Q: What does LAK with a full core hole on r2SCAN geometries give for an O atom (of a hydroxyl; neighbours Ga at 1.91 Å (which has 5 O), In at 2.27 Å (6 O), In at 2.57 Å (6 O); H at 0.982 Å; 0.98 Å from the defect) at interstitial H (charge +1; as a hydroxyl; nearest metals Ga at 2.4 Å, In at 2.5 Å, In at 2.7 Å, In at 2.9 Å and In at 3.0 Å) in amorphous InGaZnO₄ (a-InGaZnO₄) (1 eV broadening, energy scale calibrated to ZnO's measured peak) (remark: such values missed their lab check; a learned potential made the glass)?
A: The O K-edge absorption onset at a cross section of 0.25 Mb is 533.38 eV, the O K-edge absorption centroid position in the 528–548 eV window is 539.53 eV, the location of the 1st of 4 maxima in the O K-edge absorption cross-section is 536.0 eV, the hν at the 2nd of 4 O K-edge absorption maxima is 539.0 eV, the hν at O K-edge XAS peak 3 of 4 is 542.4 eV and the O K-edge XAS peak position (4th of 4 peaks) is 544.0 eV.